Crystal	Symmetry	Case	Theory	Remark	Energy relative to the Cmmm order [meV/atom]
Y4AsP2Sb	P2/m	-	GGA-PBEsol	-	-24.10
orthorhombic HfTiPd4	Pmma, No. 51	-	OFR2	doubtful: it includes the strain energy of another functional's geometry	-3.841
Zr4C2NO	P2/m	-	BEEF-vdW	doubtful: it includes the strain energy of another functional's geometry	-21.29
tetragonal WAlO4	P-421m, No. 113	-	RPA@r2SCAN	-	87.67
monoclinic Pb4SSeTe2	P2/m, No. 10	-	GGA-PBEsol	-	-44.35
BaCa3S4	Cmmm	P-1 order	vdW-DF3-opt2	doubtful: it includes the strain energy of another functional's geometry	0.121